Relaxed structures from a DFT study of the C vacancy at the Si core of the 30° Shockley partial in SiC (F-43m)

They can include metastable forms and reference structures, such as a clean host or a free molecule. Learned potentials proposed many of the starting structures, and made any amorphous part.

The defect in the dipole's cell (C287Si288), relaxed in r2SCAN:
575
Lattice="16.4965 -15.1155 0.7512 15.6266 15.1155 -0.6638 0 0 12.3218" pbc="T T T"
C 9.605 7.234 -0.258
Si 20.349 5.346 -0.179
C 20.326 7.225 -0.181
Si 11.401 7.859 -0.18
Si 22.094 7.864 -0.239
C 11.415 9.755 -0.159
Si 13.278 2.827 -0.084
Si 18.632 2.829 -0.078
C 13.226 4.713 -0.136
C 18.581 4.713 -0.128
Si 15.008 5.338 -0.119
C 14.988 7.225 -0.131
Si 16.769 7.849 -0.131
C 16.77 9.736 -0.107
Si 13.213 10.374 -0.105
Si 18.548 10.36 -0.128
C 18.566 12.246 -0.076
Si 11.673 0.303 0.048
C 16.867 2.198 -0.048
C 13.256 12.265 -0.037
Si 15.058 12.899 -0.021
Si 15.276 -2.2 0.147
C 9.978 -0.36 0.119
C 15.195 -0.315 0.063
C 20.665 -0.283 0.1
Si 16.964 0.313 0.051
C 13.509 -2.829 0.171
C 18.884 -2.816 0.187
Si 9.991 -2.249 0.23
Si 20.675 -2.184 0.217
C 22.512 -5.332 0.339
C 6.464 -5.388 0.446
Si 8.254 -4.811 0.361
Si 24.283 -4.64 0.438
C 8.275 -2.991 0.358
C 24.254 -2.648 0.434
Si 4.704 -2.235 0.544
Si 26.11 -2.138 0.667
C 4.733 -0.338 0.656
Si 3.044 0.317 0.741
C 31.671 -0.321 0.838
C 26.23 -0.249 0.911
Si 29.914 0.321 0.885
C 3.234 2.208 0.912
Si 5.057 2.819 0.976
Si 26.53 2.909 1.112
C 5.097 4.711 1.063
C 24.768 2.392 1.222
C 26.553 4.78 1.151
Si 6.903 5.317 1.198
C 7.369 -0.5 1.259
C 8.787 2.146 1.322
C 10.526 4.703 1.337
Si 22.999 5.395 1.27
C 22.985 7.261 1.284
Si 8.703 7.876 1.254
Si 24.517 0.554 1.355
Si 10.568 2.811 1.391
Si 21.293 2.825 1.375
C 15.908 4.711 1.429
C 21.247 4.718 1.351
Si 12.315 5.336 1.388
Si 17.683 5.337 1.413
C 12.302 7.228 1.372
C 17.66 7.222 1.403
Si 19.435 7.847 1.372
Si 14.091 7.853 1.407
C 14.101 9.744 1.433
C 19.431 9.729 1.393
Si 15.889 10.369 1.444
C 14.188 2.197 1.48
C 19.535 2.198 1.463
Si 15.96 2.825 1.478
C 15.927 12.259 1.505
Si 17.715 12.893 1.492
C 12.533 -0.322 1.626
C 17.884 -0.317 1.599
Si 9.002 0.27 1.574
Si 14.291 0.312 1.592
Si 19.659 0.315 1.585
C 14.398 -12.9 1.68
Si 16.181 -12.272 1.665
C 16.229 -10.383 1.727
Si 18.015 -9.758 1.743
Si 16.224 -4.717 1.746
C 16.183 -2.831 1.698
Si 12.614 -2.207 1.711
Si 17.955 -2.202 1.701
Si 12.695 -9.728 1.769
C 18.028 -7.869 1.77
C 12.694 -7.848 1.791
Si 14.468 -7.226 1.765
Si 19.814 -7.247 1.811
C 19.803 -5.361 1.798
C 14.45 -5.342 1.755
Si 10.89 -4.73 1.814
C 21.53 -2.865 1.802
C 10.858 -2.849 1.782
Si 7.359 -2.302 1.839
C 23.413 -7.888 1.932
Si 9.138 -7.242 1.887
C 9.126 -5.374 1.904
Si 21.588 -4.734 1.853
C 25.209 -5.322 1.988
Si 5.576 -4.763 2.003
C 5.589 -2.892 2.033
Si 23.264 -2.135 2.02
Si 27.014 -4.715 2.118
Si 5.796 0.273 2.113
C 27.043 -2.818 2.188
Si 28.864 -2.209 2.258
C 2.183 -0.327 2.273
Si 0.433 0.314 2.32
C 28.989 -0.313 2.393
Si 27.244 0.344 2.454
C 5.989 2.152 2.507
C 27.373 2.235 2.622
Si 25.66 5.384 2.714
Si 7.817 2.743 2.785
Si 23.888 2.933 2.78
C 7.813 4.662 2.775
C 23.875 4.791 2.795
Si 9.606 5.32 2.85
C 9.605 7.229 2.82
Si 22.095 7.866 2.842
C 22.202 2.102 2.868
C 13.221 4.708 2.945
C 18.58 4.709 2.95
Si 20.351 5.337 2.897
C 14.987 7.224 2.949
C 20.327 7.222 2.898
Si 11.4 7.858 2.898
Si 16.769 7.85 2.949
C 11.412 9.758 2.918
C 11.487 2.185 2.974
C 16.866 2.195 3.028
Si 13.271 2.82 2.998
Si 18.631 2.824 2.995
Si 15.005 5.336 2.961
C 16.775 9.74 2.973
Si 13.209 10.375 2.974
Si 18.557 10.365 2.952
C 13.248 12.268 3.041
C 18.597 12.257 3.003
C 15.205 -0.32 3.136
Si 22.323 0.073 3.051
Si 11.59 0.304 3.139
Si 16.964 0.309 3.12
Si 15.048 12.898 3.058
C 17.055 -12.906 3.195
Si 13.524 -12.262 3.238
Si 18.852 -12.278 3.21
Si 15.278 -2.205 3.225
C 20.504 -0.353 3.152
C 9.794 -0.342 3.219
C 13.565 -10.373 3.294
C 18.902 -10.388 3.284
Si 20.699 -9.769 3.344
Si 15.344 -9.75 3.277
C 15.352 -7.862 3.301
Si 11.802 -7.233 3.344
Si 17.132 -7.24 3.306
C 11.786 -5.355 3.339
C 17.115 -5.354 3.297
Si 13.554 -4.721 3.296
Si 18.894 -4.734 3.32
C 18.838 -2.853 3.274
C 13.515 -2.838 3.25
Si 9.946 -2.218 3.315
Si 20.606 -2.23 3.298
C 10.031 -7.866 3.4
C 20.717 -7.874 3.365
Si 22.512 -7.25 3.447
C 22.516 -5.347 3.422
Si 8.218 -4.734 3.448
C 6.455 -5.374 3.528
Si 24.314 -4.706 3.511
C 8.18 -2.816 3.45
C 24.336 -2.808 3.505
Si 4.765 -2.244 3.62
Si 26.162 -2.19 3.736
C 4.944 -0.35 3.712
Si 3.142 0.301 3.803
C 31.636 -0.321 3.918
Si 24.699 0.506 3.903
C 26.354 -0.303 3.981
Si 29.882 0.32 3.967
C 3.258 2.196 3.986
Si 5.071 2.806 4.049
C 5.103 4.704 4.136
Si 26.526 2.897 4.193
C 26.544 4.767 4.235
C 24.769 2.317 4.294
Si 6.905 5.312 4.276
Si 8.708 7.861 4.342
C 8.753 2.127 4.422
Si 21.289 2.78 4.437
C 10.518 4.693 4.42
C 21.249 4.687 4.412
Si 22.995 5.379 4.351
C 22.982 7.25 4.363
Si 19.434 7.843 4.449
C 19.522 2.184 4.536
Si 10.555 2.796 4.479
C 15.907 4.709 4.508
Si 12.311 5.331 4.469
Si 17.682 5.334 4.49
C 12.3 7.225 4.451
C 17.658 7.219 4.483
Si 14.09 7.851 4.487
C 14.101 9.743 4.51
C 19.428 9.724 4.476
Si 15.889 10.369 4.522
C 14.189 2.195 4.557
Si 15.96 2.823 4.556
C 15.928 12.26 4.577
Si 17.717 12.894 4.563
Si 16.174 -12.272 4.745
C 12.539 -0.326 4.673
C 17.845 -0.327 4.684
C 23.227 -0.319 4.686
Si 14.292 0.309 4.653
Si 19.604 0.3 4.656
C 14.386 -12.901 4.76
C 16.225 -10.382 4.808
Si 18.012 -9.755 4.824
Si 14.463 -7.232 4.847
C 14.443 -5.348 4.839
Si 16.217 -4.723 4.829
C 10.857 -2.856 4.837
C 16.168 -2.838 4.784
Si 12.613 -2.212 4.778
Si 17.935 -2.211 4.786
Si 8.932 0.262 4.826
Si 12.689 -9.735 4.851
C 12.689 -7.855 4.875
C 18.028 -7.866 4.85
Si 9.135 -7.251 4.948
Si 19.818 -7.243 4.891
C 9.125 -5.383 4.949
C 19.811 -5.352 4.877
Si 10.889 -4.737 4.881
Si 21.601 -4.72 4.933
C 21.574 -2.828 4.876
C 23.415 -7.895 5.013
Si 23.377 -2.181 4.955
C 25.219 -5.351 5.078
Si 5.572 -4.77 5.094
C 5.576 -2.902 5.146
Si 7.336 -2.296 5.1
Si 27.018 -4.727 5.207
C 27.053 -2.828 5.284
Si 28.867 -2.208 5.347
C 2.193 -0.324 5.315
Si 0.439 0.315 5.373
Si 5.719 0.29 5.366
C 28.976 -0.312 5.495
Si 27.215 0.344 5.565
C 5.956 2.176 5.606
C 7.341 -0.489 5.681
C 27.366 2.233 5.707
Si 25.655 5.387 5.796
Si 7.798 2.757 5.877
Si 23.894 2.894 5.86
C 7.808 4.669 5.858
C 23.883 4.769 5.868
Si 9.606 5.319 5.935
C 9.608 7.223 5.907
Si 22.093 7.856 5.919
C 22.164 2.208 5.995
C 13.225 4.712 6.026
C 18.579 4.705 6.027
Si 15.007 5.337 6.041
Si 20.35 5.326 5.969
C 14.986 7.224 6.03
C 20.327 7.212 5.971
Si 16.767 7.849 6.028
Si 11.402 7.854 5.981
C 11.419 9.751 6.002
Si 18.546 10.36 6.031
Si 22.259 0.33 6.124
C 11.504 2.187 6.054
C 16.862 2.193 6.109
Si 13.278 2.826 6.077
Si 18.628 2.821 6.074
C 16.768 9.736 6.053
Si 13.214 10.373 6.055
C 18.565 12.246 6.084
C 13.26 12.265 6.12
Si 15.06 12.898 6.138
C 15.181 -0.321 6.222
C 20.507 -0.315 6.206
Si 11.674 0.301 6.21
Si 16.944 0.307 6.204
C 17.058 -12.906 6.268
Si 13.519 -12.265 6.321
Si 18.856 -12.278 6.284
C 13.501 -2.835 6.333
C 18.857 -2.837 6.346
Si 15.266 -2.206 6.308
C 9.979 -0.361 6.28
C 13.563 -10.376 6.375
C 18.904 -10.388 6.359
Si 15.343 -9.75 6.357
Si 20.702 -9.772 6.42
C 15.353 -7.862 6.382
C 20.72 -7.875 6.444
Si 11.797 -7.23 6.425
Si 17.134 -7.237 6.387
C 11.776 -5.35 6.421
C 17.12 -5.35 6.376
Si 13.547 -4.72 6.378
Si 18.901 -4.723 6.398
Si 9.99 -2.251 6.391
Si 20.633 -2.198 6.365
C 10.022 -7.853 6.481
Si 22.514 -7.25 6.526
C 22.519 -5.344 6.501
Si 8.253 -4.815 6.522
C 8.274 -2.994 6.519
C 24.326 -2.785 6.55
C 6.463 -5.394 6.606
Si 24.316 -4.7 6.583
Si 4.703 -2.235 6.704
Si 26.147 -2.177 6.823
C 4.732 -0.338 6.816
Si 3.043 0.317 6.9
C 31.67 -0.321 6.993
Si 29.914 0.319 7.039
C 26.298 -0.285 7.09
C 3.234 2.208 7.072
Si 5.057 2.818 7.137
C 5.097 4.711 7.224
Si 26.521 2.898 7.276
C 26.545 4.769 7.315
C 7.369 -0.501 7.42
C 24.751 2.349 7.388
Si 6.903 5.316 7.36
Si 22.998 5.386 7.426
C 22.986 7.255 7.442
Si 8.707 7.869 7.422
C 8.788 2.145 7.484
Si 21.276 2.844 7.538
C 10.526 4.703 7.502
C 21.241 4.726 7.506
C 12.302 7.228 7.536
Si 19.435 7.846 7.525
C 19.43 9.728 7.55
C 14.189 2.196 7.642
C 19.523 2.201 7.623
Si 10.569 2.811 7.554
Si 15.961 2.823 7.639
C 15.909 4.709 7.589
Si 12.315 5.336 7.55
Si 17.684 5.335 7.57
C 17.66 7.22 7.561
Si 14.091 7.853 7.569
C 14.1 9.744 7.596
Si 15.888 10.369 7.606
C 23.092 -0.317 7.662
Si 9.003 0.27 7.736
Si 19.606 0.317 7.729
Si 24.728 0.531 7.728
C 15.926 12.26 7.667
Si 17.715 12.893 7.653
C 14.395 -12.901 7.838
Si 16.18 -12.273 7.824
C 12.534 -0.323 7.79
C 17.853 -0.32 7.761
Si 14.293 0.311 7.757
C 16.229 -10.382 7.887
Si 18.016 -9.756 7.903
Si 12.69 -9.734 7.931
C 18.03 -7.866 7.93
Si 14.465 -7.23 7.926
C 14.447 -5.346 7.917
Si 16.221 -4.719 7.907
C 10.858 -2.85 7.943
C 16.176 -2.834 7.86
Si 12.614 -2.208 7.874
Si 17.946 -2.205 7.862
C 12.69 -7.854 7.953
Si 9.137 -7.245 8.047
Si 19.818 -7.241 7.97
C 19.811 -5.35 7.955
Si 10.889 -4.732 7.975
Si 21.598 -4.717 8.01
C 21.559 -2.828 7.95
Si 7.358 -2.302 7.999
Si 23.335 -2.163 7.986
C 23.415 -7.89 8.095
C 9.125 -5.377 8.065
C 25.218 -5.337 8.156
Si 5.575 -4.763 8.161
C 5.588 -2.892 8.193
Si 27.021 -4.726 8.285
Si 5.795 0.273 8.273
C 27.061 -2.832 8.356
Si 28.878 -2.214 8.422
C 2.182 -0.327 8.433
Si 0.433 0.315 8.48
C 29.027 -0.32 8.562
Si 27.296 0.328 8.639
C 5.989 2.153 8.668
C 27.378 2.23 8.784
Si 7.818 2.744 8.947
C 7.813 4.664 8.937
Si 25.664 5.393 8.877
Si 23.895 2.955 8.959
C 23.881 4.807 8.956
Si 9.606 5.324 9.016
C 9.604 7.236 8.991
Si 22.096 7.873 8.998
C 11.488 2.186 9.136
C 22.169 2.232 9.076
C 13.223 4.709 9.107
C 18.581 4.715 9.111
Si 15.007 5.336 9.123
Si 20.346 5.358 9.053
C 14.988 7.224 9.111
C 20.326 7.236 9.054
Si 11.4 7.859 9.065
Si 16.771 7.85 9.109
C 16.776 9.74 9.133
C 11.411 9.757 9.089
Si 13.209 10.375 9.14
Si 18.558 10.365 9.111
Si 22.229 0.338 9.191
C 16.869 2.198 9.194
Si 13.273 2.821 9.16
Si 18.631 2.83 9.161
C 13.247 12.267 9.21
C 18.597 12.257 9.163
Si 15.049 12.898 9.223
C 15.213 -0.317 9.307
C 20.5 -0.309 9.298
Si 11.592 0.305 9.303
Si 16.973 0.314 9.294
C 17.055 -12.904 9.354
Si 13.528 -12.262 9.399
Si 18.853 -12.276 9.371
C 18.904 -10.385 9.445
Si 15.347 -9.747 9.437
C 13.519 -2.835 9.413
C 18.861 -2.832 9.427
Si 15.282 -2.203 9.39
Si 20.635 -2.195 9.448
C 9.796 -0.34 9.381
C 13.568 -10.372 9.454
Si 20.7 -9.764 9.504
C 15.356 -7.858 9.462
C 20.721 -7.866 9.525
Si 11.805 -7.229 9.505
Si 17.137 -7.233 9.466
C 11.789 -5.352 9.5
C 17.123 -5.345 9.456
Si 13.557 -4.718 9.458
Si 18.904 -4.719 9.478
Si 9.947 -2.216 9.476
C 10.034 -7.859 9.561
Si 22.515 -7.24 9.606
C 22.521 -5.331 9.578
Si 8.219 -4.731 9.608
C 8.181 -2.814 9.611
C 24.33 -2.748 9.613
C 6.456 -5.369 9.685
Si 24.313 -4.673 9.656
Si 4.765 -2.243 9.78
Si 26.174 -2.18 9.898
C 4.943 -0.349 9.873
Si 3.141 0.302 9.964
C 31.647 -0.322 10.085
Si 29.898 0.32 10.137
Si 24.791 0.542 10.082
C 3.258 2.197 10.146
C 26.426 -0.311 10.18
Si 5.072 2.809 10.21
C 5.104 4.708 10.297
Si 26.544 2.915 10.36
C 26.556 4.783 10.396
Si 6.906 5.319 10.436
C 24.789 2.358 10.478
Si 22.997 5.411 10.51
C 22.985 7.272 10.521
Si 8.7 7.887 10.506
C 8.754 2.128 10.583
Si 10.556 2.798 10.641
Si 21.278 2.879 10.609
C 10.519 4.695 10.583
C 21.239 4.753 10.581
Si 12.312 5.332 10.631
C 12.301 7.225 10.614
C 17.66 7.222 10.644
Si 19.435 7.848 10.612
Si 14.091 7.851 10.649
C 19.429 9.728 10.637
C 23.219 -0.259 10.702
C 14.192 2.197 10.72
C 19.535 2.212 10.709
Si 15.963 2.826 10.72
C 15.91 4.711 10.67
Si 17.684 5.338 10.654
C 14.102 9.742 10.674
Si 15.89 10.369 10.685
C 15.929 12.259 10.741
Si 17.718 12.894 10.725
C 12.543 -0.324 10.836
Si 14.297 0.312 10.819
Si 19.663 0.331 10.842
C 14.392 -12.899 10.922
Si 16.178 -12.269 10.906
C 16.187 -2.827 10.945
Si 12.616 -2.208 10.94
Si 17.961 -2.198 10.949
C 17.892 -0.311 10.865
C 16.229 -10.378 10.968
Si 18.016 -9.751 10.985
Si 12.698 -9.726 11.012
C 18.033 -7.859 11.011
C 12.696 -7.846 11.035
Si 14.47 -7.224 11.007
C 14.452 -5.34 11
C 19.818 -5.339 11.036
Si 10.892 -4.731 11.042
Si 16.227 -4.713 10.989
C 10.861 -2.852 10.998
C 21.581 -2.805 11.026
Si 8.932 0.263 10.987
Si 9.14 -7.239 11.108
Si 19.822 -7.234 11.051
C 9.129 -5.374 11.11
Si 21.605 -4.701 11.089
Si 23.355 -2.112 11.068
C 23.414 -7.885 11.173
C 25.2 -5.299 11.247
Si 5.573 -4.767 11.255
C 5.576 -2.9 11.306
Si 7.337 -2.294 11.261
Si 27.011 -4.714 11.375
C 27.034 -2.822 11.459
Si 28.859 -2.204 11.516
C 2.196 -0.325 11.479
Si 0.443 0.315 11.539
Si 5.719 0.291 11.527
C 28.991 -0.31 11.67
Si 27.235 0.35 11.741
C 7.341 -0.488 11.842
C 5.956 2.178 11.766
C 27.381 2.241 11.87
Si 7.798 2.76 12.037
Si 23.917 2.97 12.022
C 7.808 4.673 12.017
C 23.893 4.822 12.026
Si 25.669 5.411 11.956
C 22.183 2.306 12.121
Si 9.604 5.325 12.093
Si 22.462 0.473 12.237
C 11.504 2.188 12.214
C 17.059 -12.905 12.43
Si 18.858 -12.277 12.446
Si 13.529 -12.26 12.483
C 13.57 -10.37 12.536
C 18.905 -10.386 12.52
Si 15.348 -9.745 12.519
C 15.359 -7.856 12.543
Si 17.14 -7.231 12.548
C 17.13 -5.34 12.537
Si 13.553 -4.713 12.538
Si 20.703 -9.769 12.581
C 20.721 -7.87 12.604
C 10.031 -7.836 12.641
Si 11.804 -7.22 12.586
C 11.782 -5.341 12.581
Si 18.913 -4.712 12.561
Si 22.514 -7.242 12.686
